Simulation summary

Calculations on a W vacancy near the interface of a-HfO2 on single-layer WSe2 (3.2 Å into monolayer WSe2 from interface 2, site bonded to 6 Se) with HSE06+D3(BJ) (remark: one site in one model; the carrier is trapped on other atoms nearby; not converged with the cell's size; this method missed its lab check) yield a trap energy above the valence band of 1L WSe2, -3/-4 transition of 1.37 eV, a (-3/-4) CTL below the CBM of monolayer WSe2 of 0.38 eV, a trap energy ET − EV for the -3/-4 transition, with respect to the a-HfO2 valence band of 3.66 eV and a CTL (-3/-4) depth below the a-HfO2 CBM of 1.89 eV.